NaC2Se2 (space group C2/m) | r2SCAN | hole eff. mass (directional harmonic avg.): 0.451 mₑ